Computed values

compound	symmetry	system	method	result
titanium niobium molybdenum carbide (Ti$_4$NbMo$_3$C$_4$)	R3m	H$_{\mathrm{i}}$[0] center, 24-atom cell	HISS	D(E) averaged from about 0.4 eV below to about 0.4 eV above E$_F$ 0.510 states/eV per atom
cadmium indium oxide (Cd$_3$In$_2$O$_6$)	R3m	-	B3LYP	calculated largest spacing between adjacent energy levels near the Fermi level 1.647 eV; calculated HOMO-LUMO gap 1.647 eV